Computed values

DFT (LDA) predicts that anatase TiO2 with 2 Al for Ti and 2 Ta for Ti in 8 formula units (lowest arrangement found, stress-free, space group C222, the ideal anatase cell's axes a ≤ b, single domain at 0 K and fixed strain) (remark: the same calculation in r2SCAN+rVV10 missed its lab check) has a b-axis large-signal dielectric constant κ for a ±1 MV/cm field swing of 29.3, an induced polarisation along the b axis at 1 MV/cm of 2.51 μC/cm2 and a dielectric energy density at an applied field of 1 MV/cm in the b direction of 1.25 J/cm³.

r²SCAN + T-matrix and Boltzmann transport gives the O vacancy in monoclinic ZrO2 (four-coordinate oxygen site, q = +2, without phonon-carrier scattering, defect density 1 × 10²⁰ cm⁻³, orientational average) (remark: this method missed its lab check on dopants that give free carriers; the defect's scattering is probably a little low; the host's anharmonic force constants fit less well than usual; a lower structure may have been missed; this charge state may not be the stable one) a κ_L (300 K, boundary MFP 20 nm) of 4.50 W/mK, a κ_L (300 K, boundary MFP 100 nm) of 6.37 W/mK and a κ_L (300 K, boundary MFP 1000 nm) of 8.28 W/mK.

ωB97M-V//ωB97X-D3(BJ) predicts that gaseous SnCpCl3 (name: trichloro(cyclopentadienyl)tin) has a cation energy change on optimisation from the neutral molecule's geometry of -0.42 eV and an anion relaxation energy (E_relaxed − E_neutral geometry) of -1.28 eV.

r²SCAN+rVV10 with HSE06 band edges gives a La-for-Mo substitution in 2H-MoSe2 (P63/mmc, No. 194) (dopant-favourable growth limit, (Δμ_La, Δμ_Mo) = (-5.51, -1.67) eV with respect to the elements) (remark: the defect may not keep this charge in a larger cell; not checked against measurements) a formation energy E_f of the defect with charge +1 for a Fermi level at the top of the valence band of 5.50 eV.

rev-vdW-DF2 predicts that the Ga_Ni substitutional defect 0.7 Å beneath the Ni-terminated (100) surface of δ-Ni2Si (lattice parameters b < a < c, Ga moves off the lattice site on relaxation) (remark: this method missed its lab check on pure metals; reference state: a host atom moved far off its site) has an energy change on moving the impurity to this site from an equivalent site 3.8 Å below the surface of -1.19 eV.

DFT-r2SCAN predicts that an In atom (neighbours O at 2.06, 2.15, 2.18 and 2.32 Å; H at 1.81 Å; nearest metal Zn at 3.10 Å; 1.81 Å from the defect) at an O vacancy holding one H (charge -1; as H on metal; the missing O was bonded to 3 In; nearest metals In at 1.9 Å, In at 2.2 Å, In at 2.4 Å, In at 2.5 Å and Ga at 3.6 Å) in amorphous multicomponent oxide with In, Ga and Zn cations in a mole ratio of 5:1:6 (remark: not checked against measurements; a learned potential made the glass; it may ionize in a larger cell; metals trap two of the electrons, and in HSE06 such forms are almost never as stable as charge +1; includes a lasting rearrangement of the glass; without the cell's charged background, about 0.2 eV higher per unit of positive charge; with the core hole its sign may differ) has an initial-state contribution to the In 1s binding energy shift from the average over In atoms in the defect-free film of 0.51 eV and an In 1s binding energy shift without final-state effects, relative to the same atom in the absence of the defect of 0.56 eV.

PBE0-D3(BJ) gives the gas-phase reaction CoCl2(tmeda) + HF → CoFCl(tmeda) + HCl (tmeda: tetramethylethylenediamine) (remark: not checked against measurements) a 298 K reaction enthalpy of 54.6 kJ/mol and a reaction entropy at a temperature of 298 K and a pressure of 1 bar of 14 J/(mol K).

HSE06 ΔSCF on r²SCAN+rVV10 geometries predicts that a C atom (bonded to 3 H and In; C-In 2.16 Å) of intact adsorbed InMe3 on HfO2(-111) (monoclinic, clean surface) (surface concentration Γ = 0.76 nm⁻²) (remark: its lab check passed, but had no case like this) has a BE(C 1s) relative to E_vac of the surface prior to adsorption (single-line experimental calibration) of 288.62 eV.

ωB97M(2)//PBE0-D3(BJ) gives the gas-phase reaction AlI → Al + I (remark: not checked against measurements) a ΔH_r(T = 298 K) of 361.2 kJ/mol.

DFT-r2SCAN predicts that an O atom (bonded to 2 In, 1 Ga and 1 Zn at 1.89 to 2.32 Å) in amorphous In-Ga-Zn oxide (In:Ga:Zn = 4:2:3) (defect-free, quenched sample 3) (remark: such values missed their lab check; a learned potential made the glass; the sign means little, as η is near 1) has a ¹⁷O QCC (C_Q) of -2.23 MHz and a quadrupole asymmetry parameter η of 0.91.

HSE06-D3//r²SCAN+rVV10 gives AlMe3 adsorbed on bare anatase TiO2(101) (adsorbed without dissociation, 0.86/nm²) (remark: not checked against measurements) an adsorption energy referenced to ½ (AlMe3)2 of -1.28 eV.

HISS gives missing oxygen atom in amorphous In-Zn oxide with an In-to-Zn atomic ratio of 1:5 (sample-averaged value) (remark: a learned potential made the glass; not checked against measurements; some of its traps are shallow in r2SCAN, and may ionise in a larger cell) a depth of the thermodynamic transition level ε(+2/0) below the CBM, using the most stable site for each charge of -0.05 eV.

DFT-r2SCAN predicts that Ag on C's site in C (Fd-3m) has a Bader charge of the Ag atom in charge state +2 of 0.66 e, a Bader charge of the Ag atom in charge state 0 of 0.55 e, a Bader charge of the Ag atom in charge state -1 of 0.49 e and a Bader charge of the Ag atom in charge state -2 of 0.41 e.

LAK ΔSCF on r²SCAN geometries gives an O atom (of a hydroxyl; neighbours Zn at 2.01 Å (which has 5 O), In at 2.14 Å (5 O); H at 0.979 Å; 0.98 Å from the defect) at an O vacancy holding two H (charge +2; as one H on metal and a hydroxyl; the missing O was bonded to 2 In and 1 Ga; nearest metals Ga at 1.8 Å, In at 2.4 Å, Zn at 2.9 Å, In at 3.0 Å and In at 3.7 Å) in non-crystalline InGaZnO4 formed by cooling at 270 kelvin per picosecond (remark: a learned potential made the glass; without the cell's charged background, about 0.2 eV higher per unit of positive charge) an O 1s core-level binding energy shift relative to the O average in the defect-free film of 1.35 eV.

DFT-r2SCAN gives a C–Ge defect pair (C_O–Ge_Ga) in beta-Ga2O3 (charge -1, at a 4-fold site of O and a 4-fold site of Ga, Cs symmetry, local vibrational mode: the only one, mainly a stretch of Ge-C) (remark: its lab check passed, but had no case like this) a ν_harm of 955 cm^-1 and a harmonic LVM frequency (defect carbon as ¹³C instead of ¹²C) of 921 cm^-1.

harmonic transition-state theory on r²SCAN+rVV10//rev-vdW-DF2 predicts that Me-amd ligand loss from AlH(Me-amd)* to give AlH* and Me-amd* on Al3Sc(111) with Al/Sc termination (Me-amd: N,N'-dimethylacetamidinate) (remark: the same calculation in rev-vdW-DF2 missed its lab check on barriers; DFT didn't follow the whole path) has a base-10 logarithm of the forward reaction rate constant in s⁻¹ at 200 °C of 4.4, a base-10 logarithm of the forward reaction rate constant in s⁻¹ at 300 °C of 5.5, a base-10 logarithm of the forward reaction rate constant in s⁻¹ at 400 °C of 6.4 and a log10 of the reverse reaction rate per site in s⁻¹ at unit coverages and 300 °C of 8.5.

HISS gives a Si dangling bond with two Si back bonds and one O back bond near the Si(001)/Al2O3 interface after H addition (0.6 Å beneath the top (001) surface of Si in contact with Al2O3, interface 1) (remark: one site in one model; a lower structure may be missing; the same calculation in HSE06 missed its lab check) a defect passivation energy with chemical potentials set by H2 molecules (Fermi energy at Si midgap, negative if exothermic) of -1.26 eV.

ωB97M-V//PBE0-D3(BJ) gives the gas-phase reaction [YH3]2 → 2 YH3 (remark: not checked against measurements) an enthalpy of dissociation at 298 K of 271.0 kJ/mol, a ΔG (298 K, 1 bar) of 214 kJ/mol, a ΔG (500 K, 1 bar) of 175 kJ/mol and a ΔG (700 K, 1 bar) of 136 kJ/mol.

transition-state theory on ωB97M-V//r²SCAN+rVV10 predicts that the reaction [C6H4N3]* + Ru(tmm)(CO)3 → [C6H4N3]Ru(tmm)(CO)2* + CO (Ru(tmm)(CO)3 = tricarbonyl(trimethylenemethane)ruthenium) at a full inhibitor layer of benzotriazole (bound by benzotriazole + OH* → C6H4N3* + H2O; 2.1 per nm²), less one molecule per cell, on non-crystalline SiO2 with 4.1 surface OH groups per square nanometer (1.45 nm² slab cell, gas phase at 10 Pa) (remark: not checked against measurements; a lower path may exist; an unconfirmed saddle; one patch of a glass that a learned potential made; the reference layer relaxed to a lower form; the slab has a lower form; with estimated vibrations) has a log10 of the site-normalised net rate (s⁻¹) at 150 °C, parallel reactions not considered of -15.7, a log10 of the site-normalised net rate (s⁻¹) at 250 °C, parallel reactions not considered of -12.9 and a log10 of the site-normalised net rate (s⁻¹) at 350 °C, parallel reactions not considered of -10.9.

RPA@PBEsol//r²SCAN+rVV10 predicts that SiCl4 adsorbed on bare Si(111), with adatoms and rest atoms (2×2) (adsorbed without dissociation, 0.65/nm²) (remark: not checked against measurements; at best metastable, as a reacted form is lower in r2SCAN+rVV10) has an energy of adsorption, negative when adsorption is favorable of -0.39 eV.

PBE0-D3(BJ)/SMD//B3LYP-D4 with no outer waters gives the reaction [Cu(H2O)6]²⁺ + C4H2O4²⁻ ⇌ [Cu(C4H2O4)(H2O)3] + 3 H2O in aqueous solution (ligand, in any protonation state: maleate) (remark: the same calculation in ωB97M-V/SMD missed its lab check; the method's mean absolute error on like measurements is 8.8 log units) a common logarithm of the equilibrium binding constant at 25 °C of 17.2.

LC-ωPBE-D3(BJ)/SMD//B3LYP-D4 predicts that the conversion of HCl + Sn(OH)3(OIn(OH)2(H2O)) to InCl(OH)2(H2O) + Sn(OH)4 in water (un-ionized molecules at 1 M in pure water, without explicit solvation) (remark: checked against only a few measurements) has a Gibbs free energy of reaction at 25 °C of -87.7 kJ/mol.

ωB97M-V/SMD//B3LYP-D4 gives Ge–Ge bond scission by OH⁻ in water for the germanium model cluster GeH(GeH3)(OH)–GeH3 (associative attack at 1 molar etchant, with 3 more water molecules included explicitly) (remark: this method missed its lab check; ωB97M-V's barriers for Ge and SiGe are far above those from measured etch rates) a ΔG‡(25 °C, largest rise from reactants or any earlier minimum) of 78.8 kJ/mol, a log10 of the pseudo-first-order Eyring rate constant per bond in s⁻¹ at 25 °C and 1 mol/L etchant of -1.0 and a log_10 of the per-bond second-order Eyring rate constant (M⁻¹ s⁻¹) at 25 °C in the dilute limit of -1.0.

PBEsol (partly with r²SCAN force constants) + T-matrix and Boltzmann transport gives Sb on As's site in cubic BAs (F-43m) (neutral, 1e20 defects/cm³) (remark: the same calculation in r2SCAN missed its lab check) a κ_L reduction at 300 K of 82 % and an increase in thermal resistivity at 300 K of 3.7 m K/kW.

rev-vdW-DF2 predicts that Br-precovered Mo(110) (5.3 Br per nm²) with adsorbed MoBr4 (supercell area of 1.12 nm²) (remark: this method missed its lab check on clean surfaces; it may split as it lands) has an E_ad (negative = bound) of -3.54 eV.

rev-vdW-DF2 predicts that the SiH adlayer on the Si-terminated TaSi2(10-12) surface (supercell area of 1.53 nm²) (remark: not checked against measurements; the surface itself rearranges) has an average formation energy per adsorbate at a coverage of 7.9 nm⁻², relative to gas-phase SiH4 and H2 of -0.53 eV and an average formation energy per adsorbate at a coverage of 11.8 nm⁻², relative to gas-phase SiH4 and H2 of -0.31 eV.

CCSD(T)-corrected RPA+rSE//r²SCAN+rVV10 gives HCl adsorbed on β-Si3N4(0001) bearing 6.0 Si–H bonds and 6.0 NH groups per nm² (adsorbed without dissociation, 0.67/nm²) (remark: not checked against measurements) an energy of adsorption, negative when adsorption is favorable of -0.26 eV.

CCSD(T)//ωB97X-D3(BJ) gives the gas-phase ion-pair formation e⁻ + InBr3(C2H4) → InBr2(C2H4)⁺ + Br⁻ + e⁻ (remark: not checked against measurements) a thermochemical threshold at 0 K of 7.12 eV.

ωB97M-V//ωB97X-D3(BJ) predicts that gaseous Rh(allyl)(CO)2 (name: (allyl)dicarbonylrhodium) has a C 2p character of the added electron's orbital in the geometry-optimised anion of 57 %, a Rh 4d character of the added electron's orbital in the geometry-optimised anion of 14 %, an O 2p character of the added electron's orbital in the geometry-optimised anion of 13 %, a C 2s character of the added electron's orbital in the geometry-optimised anion of 5 %, a share of the attached electron's orbital in the relaxed anion not accounted for by the isolated atoms' occupied shells of 10 % and a root-mean-square radius of the excess electron's orbital at the optimized anion geometry of 2.3 Å.

PBE0-D3(BJ) gives gaseous LaCp3(CO) a shortest center-to-ligand La-C distance of 2.726 Å, a maximum La-C distance between the central atom and its ligands of 2.846 Å, a central La atomic charge from intrinsic atomic orbitals of 0.98 e and a QTAIM charge on the central La of 1.86 e.

r²SCAN+rVV10//rev-vdW-DF2 gives the surface reaction SiH3_ads → SiH2_ads + H_ads on single-crystal Ru(10-11) (remark: the same calculation in rev-vdW-DF2 missed its lab check) a reaction barrier measured from the adsorbed reactant of 0.06 eV.

rev-vdW-DF2 predicts that solid C4H9F3Si (SMILES C[Si](C)(C)C(F)(F)F) (P21/m molecular crystal with 2 formula units in the primitive unit cell) (remark: this method missed its lab check on differences between like compounds) has a Δ_subE_ZPE of -2.8 kJ/mol.